Computed values

TbCuSi in P63/mmc; r2SCAN; EFG tensor eigenvalue Vzz for Cu 7.64 ×10²¹ V/m²; quadrupole asymmetry parameter for copper 0.00; unsigned quadrupole coupling constant (QCC) of Cu 40.6 MHz; highest Cu NQR frequency 20.3 MHz; EFG tensor eigenvalue Vzz for Si 0.22 ×10²¹ V/m²; quadrupole asymmetry parameter for silicon 0.00
Cu2SiTe2Se in Cmc21; r2SCAN; average Bader volume of Cu 16.3 Å3; average Bader volume of Si 15.1 Å3; average Bader volume of Te 34.3 Å3; average Bader volume of Se 28.7 Å3
PaSe5 in Cmcm; r2SCAN+rVV10; formation energy per atom -0.79 eV per atom
RuRhAl2 in Fm-3m; r2SCAN; D(EF) 0.25 per eV per atom
Rb2Mn2C12O12·2H2O in P21/c; r2SCAN+rVV10; average net Bader charge per Rb atom 0.89 e; average net Bader charge per Mn atom 1.61 e; average net Bader charge per H atom 0.62 e; average net Bader charge per C atom 0.87 e; average net Bader charge per O atom -1.28 e
CeCrPO in P4/nmm; r2SCAN; mean atomic volume 16.3 Å³/atom
K2SrNpBr8 in P2/m; r2SCAN+rVV10; electron effective mass me* along the b direction 7.9 m₀; me* (13° from [101]) 44 m₀
Hf2TiNi3PdAs4 in Pm; r2SCAN; Pd 4d orbital occupancy per atom 9.2; band center ε_4d − EF of occupied Pd states -3.91 eV; As 4s orbital occupancy per atom 1.5; band center ε_4s − EF of occupied As states -12.34 eV; As 4p orbital occupancy per atom 3.8; band center ε_4p − EF of occupied As states -4.50 eV
Ti2VTe6 in C2/m; r2SCAN+rVV10; D(EF) 0.30 per eV per atom
manganese(II) phosphate in P-1; r2SCAN+U; CBM effective mass 0.57 m₀
C8H10N4OS2 in P21; r2SCAN+rVV10; average Bader volume of C 8.9 Å3; average Bader volume of H 5.7 Å3; average Bader volume of O 17.5 Å3; average Bader volume of N 13.4 Å3; average Bader volume of S 26.2 Å3
C8H8CuN4NaO2Se4 in P21/c; r2SCAN+rVV10; mean atomic volume 12.8 Å³/atom
VCrCoPt in Pmmm; r2SCAN; formation energy per atom -0.23 eV per atom
ZnIn2S4 in P-42m; HSE06; calculated bandgap 2.52 eV; vs lab value: ZnIn2S4 (hexagonal, P63mc): optical gap 2.44 eV (powder, hydrothermal flower-like particles about 1 um across, approximate value, UV-vis diffuse reflectance)
CoP2O7 in P-1; r2SCAN+U; average net Bader charge per Co atom 1.94 e; average net Bader charge per P atom 3.90 e; average net Bader charge per O atom -1.39 e
eta-Ti4Fe2O; r2SCAN; wavelength at the reflectance minimum 550 nm; minimum reflectance of the dip 51 %
C9H18O5 in P21; HSE06; calculated min. direct gap 6.87 eV; bandgap calculated with spin–orbit coupling (SOC) 6.81 eV
NbSiO4 in I41/amd; r2SCAN shifted to the HSE06 gap; no(589 nm) 2.07; nc(589 nm) 2.18
Bi3(O2)(PO4)3 in C2; r2SCAN; pressure derivative of the band gap -26.0 meV/GPa; calculated derivative of the band gap with respect to ln V 1.73 eV; calculated aV (lowest direct gap) 3.66 eV; d ln μ/d ln V of the magnetic moment μ -0.01; K 66.4 GPa
K2Hg2HfI6 in C2/m; r2SCAN+rVV10; mean atomic volume 41.5 Å³/atom
C8H7CuIN3 in P-1; r2SCAN+rVV10; ratio of bulk modulus to shear modulus 2.66; compressional wave velocity 3.03 km/s; transverse sound velocity 1.51 km/s; average sound velocity 1.70 km/s; Debye temperature (ΘD) 227 K; minimum lattice thermal conductivity 0.68 W/m·K
Tl2WF7 in Cc; r2SCAN+U; ⟨μ_spin(W)⟩ including induced moments 1 μ_B
C11H10N2O2 in P21; r2SCAN+rVV10; hole effective mass along b 3.6 m₀; hole effective mass along [100] 9.3 m₀
NaCo(CO3)(PO4) in P21; r2SCAN+U; O 2p orbital occupancy per atom 4.8; DOS-weighted average of E − E_VBM over occupied O 2p states -2.95 eV
CsInBr3 in P-1; r2SCAN+rVV10 shifted to the HSE06 gap; photon energy at which the direct absorption coefficient reaches 1 μm⁻¹ 3.76 eV; calculated excess of the optical onset over the energy gap 0.09 eV; photon energy at which the direct absorption coefficient reaches 10 μm⁻¹ 3.85 eV; direct absorption coefficient at 589 nm 0.00 per μm; ideal solar cell efficiency for a 0.5 μm thick absorber with direct absorption only 0.3 %
Na3Mg2P5O16 in P2/c; r2SCAN; EFG tensor eigenvalue Vzz for Mg 0.85 ×10²¹ V/m²; quadrupole asymmetry parameter for magnesium 0.54; unsigned quadrupole coupling constant (QCC) of Mg 4.08 MHz; highest Mg NQR frequency 1.16 MHz
YAgSnS4 in Imma; r2SCAN; incompressibility 63 GPa
C16H14N2O3S in P-1; r2SCAN+rVV10; splitting of the top two valence bands 0.14 eV
Ca2Rh4InSb3 in P-4m2; r2SCAN; distance between the nearest rhodium and antimony atoms 2.54 angstrom; distance between the nearest rhodium and indium atoms 2.66 angstrom; distance between the nearest calcium and rhodium atoms 3.33 angstrom
Ba5Ti2As6 in Pbam; r2SCAN+rVV10; average Bader volume of Ba 28.8 Å3; average Bader volume of Ti 12.8 Å3; average Bader volume of As 40.7 Å3
Rh4Zn3In in R-3m; r2SCAN; average Bader volume of Rh 16.7 Å3; average Bader volume of Zn 10.8 Å3; average Bader volume of In 13.7 Å3
RhPt9Ga2 in P4/mmm; r2SCAN (remark: metallic, and in good metals electrons carry most of the heat); ratio of bulk modulus to shear modulus 3.71; compressional wave velocity 4.25 km/s; transverse sound velocity 1.89 km/s; average sound velocity 2.14 km/s; Debye temperature (ΘD) 258 K; minimum lattice thermal conductivity 0.74 W/m·K